La2NCl in R-3m, No. 166 | DFT-r2SCAN | bare conduction-electron plasma energy Ep: 2.57 eV | smallest principal Drude plasma energy ħω_p: 0.87 eV | lowest plasmon energy: 2.59 eV | transparency bandwidth above the plasmon resonance: 0.00 eV | localised surface plasmon Q factor (−ε1/ε2) for 633 nm light: 1.0 | opaque-surface solar absorptance α_sol: 47 %